{"formula": "lithium niobium oxide (Li2NbO3)", "sg": "C2/m, monoclinic", "xc": "GGA-PBEsol", "lowest Γ-point phonon frequency excluding acoustic modes (imaginary reported as negative) [cm⁻¹]": 129.4}
{"formula": "SrPdIn", "sg": "P-62m", "xc": "GGA-PBEsol", "lowest Γ-point phonon frequency excluding acoustic modes (imaginary reported as negative) [cm⁻¹]": 62.90}